DFT results

- Pb$_2$BeSi$_2$O$_7$ [C2/c, #15]: DFT-r2SCAN r2SCAN electronic dielectric constant 3.85
- MgNi$_3$B$_2$ [P6$_2$22, #180]: DFT-HSE06 calculated E$_{gap}$ 0.0 eV
- Ti$_5$CoSb$_2$ [I4/mcm, #140], (100) surface: DFT-r2SCAN r2SCAN-calculated fluorine adsorption energy ΔE_F -2.85 eV
- RbBiO3 [Pnma]: DFT-r2SCAN magnetic moment 0.0 μ_B/atom
- Bi$_{25}$BO$_{40}$ [P23, #195]: DFT-r2SCAN density 9.25 g/cm³, formation energy with respect to competing phases 29 meV atom⁻¹, energy of cohesion 3.98 eV/atom
- NaPaO$_3$ [R3c, #161]: DFT-HSE06 calculated E$_{gap}$ 5.1 eV
- TlI-type TlBr: r2SCAN+rVV10 average surface energy of the equilibrium crystal shape 0.24 J m⁻², largest {hkl} Wulff area fraction 35 %, flatness of the crystal's equilibrium form 1.07, degree of elongation of the equilibrium particle shape 1.1, Wulff shape sphericity Ψ 0.92, formation energy E$_f$ of 5 nm NPs -0.882 eV/atom
- Sr$_4$Cu(PO$_4$)$_3$ [I$\bar{4}$2d, #122]: DFT-r2SCAN density 4.07 g/cm³, formation energy with respect to competing phases 70 meV atom⁻¹, energy of cohesion 5.62 eV/atom
- Pd$_3$Ga [P6$_3$/mmc, #194]: DFT-r2SCAN mean atomic volume 15 Å³ per atom
- RbSr$_2$NCl$_2$ [P$\bar{3}$m1, #164]: DD-RSH-CAM with spin-orbit coupling calculated excess of the smallest direct bandgap over the fundamental bandgap at the DD-RSH-CAM level 0.29 eV
- Cs$_2$KYH$_4$F$_2$ [I4/mmm, #139], (112) surface: DFT-r2SCAN surface energy σ 0.3 J m⁻²
- LiMn$_6$Ge$_6$ [P6/mmm, #191]: DFT-r2SCAN (remark: the magnetic order is undecided) magnetic moment 1.1 μ_B/atom